Sn4Ge10SiC (Pm, monoclinic) by r2SCAN meta-GGA (remark: doubtful: it includes the strain energy of another functional's geometry) → energy of mixing ΔE_mix (reference states: Sn2Ge5Si and Sn2Ge5C, both in space group Pm) -60.62 meV/atom